compound	symmetry	case	functional	result
HfMn4Sc	#216	-	DFT-r2SCAN	density of states within about 0.4 eV of the Fermi level 0.864 states/eV per atom; spin polarisation near the Fermi level 27.45 %; largest spin moment on one atom 1.188 μB
TiNbCSn	P-3m1	-	DFT-HSE06	density of states within about 0.4 eV of the Fermi level 0.390 states/eV per atom
Nb2PtPd9	P4/mmm	Au substituting for Pd (site 3 of 4), 1 in 18	DFT-r2SCAN	density of states within about 0.4 eV of the Fermi level 0.561 states/eV per atom
RhTaZr2	#123	-	DFT-r2SCAN	density of states within about 0.4 eV of the Fermi level 0.839 states/eV per atom
EuCoO3	Pnma	-	DFT-PBEsol	density of states within about 0.4 eV of the Fermi level 1.524 states/eV per atom; spin polarisation near the Fermi level 75.44 %; largest spin moment on one atom 6.146 μB
Hf5N8Zr3	#10	C_N (site 1 of 4), 6.25% C-doped	DFT-r2SCAN	density of states within about 0.4 eV of the Fermi level 0.278 states/eV per atom
InNTi2 MAX phase	-	Sn_In, sublattice concentration 1/8	DFT-PBEsol	density of states within about 0.4 eV of the Fermi level 0.533 states/eV per atom
In3MgSc4	#51	Ta_Sc (site 2 of 2), sublattice concentration 1/16	DFT-HSE06	density of states within about 0.4 eV of the Fermi level 0.535 states/eV per atom
Ga3Nb10Sn3	#1	neutral V_Ga (next to 2 Ga and 8 Nb), 32 atoms per supercell	DFT-PBEsol	density of states within about 0.4 eV of the Fermi level 0.682 states/eV per atom
Mo3Ta2	#139	Re_Mo (14-fold site), sublattice concentration 1/15	r²SCAN+SOC	density of states within about 0.4 eV of the Fermi level 0.493 states/eV per atom
S2Se6TaW3	#25	-	vdW-DF2	density of states within about 0.4 eV of the Fermi level 0.333 states/eV per atom
TaMn2Ga	Fm-3m	Ti substituting for Ta, 1 in 8	DFT-PBEsol	density of states within about 0.4 eV of the Fermi level 0.757 states/eV per atom; spin polarisation near the Fermi level -75.74 %; net spin moment of the cell 16.71 μB; largest spin moment on one atom 1.276 μB
MgLa2Zn	P4/mmm	Hf substituting for La, 1 in 16	DFT-HSE06	density of states within about 0.4 eV of the Fermi level 0.756 states/eV per atom
As4BiLa5	#166	neutral V_La (site 2 of 3), 40 atoms per supercell	r²SCAN+SOC	density of states within about 0.4 eV of the Fermi level 0.281 states/eV per atom
BaNi9Sc2	#166	Lu_Sc, 25% Lu-doped	SOGGA	density of states within about 0.4 eV of the Fermi level 1.083 states/eV per atom; spin polarisation near the Fermi level -8.03 %; largest spin moment on one atom 0.110 μB
InN2Zr4	#63	Cd_In, sublattice concentration 1/4	DFT-HSE06	density of states within about 0.4 eV of the Fermi level 0.299 states/eV per atom